First-principles data

We ran optB88-vdW on BaCa3Zn4Sn4 (C2/m) (remark: doubtful: it includes the strain energy of another functional's geometry) and found that its energy of mixing from BaZnSn and CaZnSn in the P63/mmc structure is 7.819 meV/atom.

We ran PET-OMat-S (machine-learned potential) on BaCaZn₂Sn₂ (Imm2) (remark: doubtful: the cell and its end members may not have kept one structure) and found that its energy of mixing from BaZnSn and CaZnSn in the P63/mmc structure is 32.53 meV/atom.